Calculated properties

When a vacuum-separated HfO2 (-111) slab containing 6 cation layers and constructed from the monoclinic structure (space group P21/c) (bare slab, 2 Gd_Hf + 1 V_O per 44 Å² cell, Gd in the middle layers) is calculated with r2SCAN+rVV10 (remark: not checked against measurements), the mean CN_eff(Gd) is 6.45, the average nearest-neighbor bond length of Gd is 2.286 angstrom, the average atoms-in-molecules (AIM) charge on gadolinium is 2.11 e, the minimum distance between gadolinium atoms is 3.58 angstrom, the distance from the O vacancy to the nearest Gd atom is 1.88 angstrom and the mean change in the vectors of bonds distant from the dopant sites is 0.06 angstrom.